DFT results

BEEF-vdW on rescaled rev-vdW-DF2 geometries run on surfaceward diffusion of C at C49-TiSi2(021) (Si termination), axes a < c < b, 1.2 C atoms/nm², from its most stable site up to 2.37 Å deep to that on the surface (remark: not checked against measurements; the real surface would probably be partly covered by its own adatoms) finished: overall classical barrier height (ZPE excluded) = 0.64 eV
HISS run on 2H-WS2, C dopant on a S site (C_S), overall spin moment 0 μB when the defect charge is 0, 1 μB when it is -1 (remark: this method missed its lab check) finished: (0/-) charge transition level above the VBM = 0.44 eV, (0/-) charge transition level below the CBM = 1.20 eV
DFT-HSE06 run on Ga3AlP4 (space group P-43m), interstitial Zn (Zn_i), alloy with ordered site occupancies (remark: a lower state may be missing; the guest may have taken a host atom's site; this method missed its lab check) finished: (2+/0) charge transition level above the VBM = 1.33 eV, (2+/0) charge transition level below the CBM = 0.96 eV
rev-vdW-DF2 run on transition state of fluorine in-diffusion at the aluminum-terminated RuAl(100) surface, weakest-bound atom of a 9.8 atoms/nm² F adlayer (7 per supercell), between its preferred adsorption site and its preferred subsurface site in the top 2.15 Å, others still adsorbed (remark: the saddle leads to a state with another adatom moved) finished: maximum displacement d_max of any host atom in response to all F in the supercell = 1.75 Å, host deformation energy E_def (per cell, all F atoms combined) = 3.45 eV
DFT-r2SCAN run on amorphous In-Ga-Zn oxide (In:Ga:Zn = 10:1:1), O atom (bonded to 4 In; 2.82 Å from the defect) at interstitial H (charge +1; as a hydroxyl; nearest metals In at 2.5 Å, In at 2.6 Å, In at 2.6 Å, In at 2.7 Å and In at 3.2 Å) (remark: not checked against measurements; a learned potential made the glass; without the cell's charged background, about 0.2 eV higher per unit of positive charge; with the core hole its sign may differ) finished: O 1s BE shift (initial state only) vs. mean O BE of the defect-free film = 0.10 eV, O 1s binding energy shift without final-state effects, relative to the same atom in the absence of the defect = 0.09 eV
HSE06+rVV10 on r2SCAN+rVV10 geometries run on single Na adatom on suspended graphene with one C vacancy, biaxially stretched by 4% (remark: the same calculation in r2SCAN+rVV10 missed its lab check) finished: adsorption energy at the most stable site, relative to the isolated atom (positive = bound) = 2.39 eV, relative energy of the permeation transition state (reference: isolated atom) = 1.54 eV, ΔE at the most stable site, relative to an adatom on the defect-free sheet = -1.20 eV, transition-state energy of through-layer migration, adatom on the pristine layer as reference = 2.73 eV
rev-vdW-DF2 run on bare β-Mo2N(001), ordered monolayer of the amine C8H19N (R-NH2 → RNH2*, R = octyl), 5.54 molecules per nm², 1 per cell (remark: this kind of calculation missed its lab check; r2SCAN+rVV10's magnetism here may be an artefact; such changes were mostly too negative; its size may be too small, as electrons can leak through the layer) finished: Φ_coated − Φ_uncoated = -2.54 eV
DFT-HSE06 run on wurtzite AlN, O–Zr complex (O_N–Zr_Al), charge -1, spin 1/2, about Cs symmetry, nucleus: Zr with 1 O at 2.11 Å and 4 N at 2.11 to 2.80 Å, part of the defect and with the most spin (remark: hardly checked against measurements for such a metal; much of the isotropic part may be the PAW potential's error; the isotropic part is numerically unsure by about 3 MHz; the orbital term is left out, and may be large; the isotropic part lacks core polarization) finished: a_iso(⁹¹Zr) = 28.7 MHz
r2SCAN ΔSCF on HSE06 geometries run on Si4O5N2-on-silicon system with (001) substrate orientation, Si atom (bonded to 1 P at 2.29 Å and 3 Si at 2.32 to 2.34 Å; bonded to the added P; 2.3 Å into the Si from the interface) at a Si dangling bond (backed by three Si, a model of the Pb1 centre) with P in place of the Si (charge 0; 0.9 Å into the Si from the interface) in a stack (remark: atoms' shifts narrowly missed their lab check; one small model of the interface; the frozen core made Si's shifts 12% too large in test molecules) finished: Si 2p core-level shift (CLS) referenced to the same atom in the defect-free cell = 0.42 eV
r2SCAN+rVV10//rev-vdW-DF2 run on surface reaction CH3OH* → CH3* + OH* on Ir(211) precovered with 1.6 (Cp)/nm², cell cross-section 1.82 nm^2 (remark: not checked against measurements) finished: energy of reaction with all species adsorbed separately = -1.28 eV
HSE06-D3(BJ)//r2SCAN+rVV10 run on fluorinated monoclinic ZrO2(-111), with 18.0 F per nm², etch step HF(g) → F (on 1 Zr) + H (on 1 O), with the surface's Zr-F and Zr-F formed, and O-Zr and Zr-F parted (HF splitting its H-F bond, starting over Zr and O), 1.33 nm² cell (remark: the surface is metastable, as it has a lower form) finished: computed Eg of the thin slab before reaction, surface states included = 5.85 eV, highest occupied level of the slab relative to the vacuum level before reaction = -10.50 eV, slab conduction band minimum (CBM) including surface states, relative to vacuum, before reaction = -4.65 eV, computed Eg of the thin slab with adsorbed products, surface states included = 5.72 eV
HSE06 ΔSCF on r2SCAN+rVV10 geometries run on bare Si(111), with adatoms and rest atoms (2×2), surface Si atom (bonded to 3 Si, and to Si of the adsorbate; 1.0 Å below the adsorbate-free surface's top heavy atom) beside reacted SiMe3Cl (split into C3H9Si (on Si) and Cl (on Si)), coverage 0.65 per nm² (remark: its lab check passed, but had no case like this; the real surface's full reconstruction is left out; other products may be lower) finished: Si 2p3/2 binding energy (referenced to the vacuum level of the adsorbate-free surface, calibrated to one measured line) = 103.98 eV, ΔBE(Si 2p3/2) vs. the substrate peak = -0.12 eV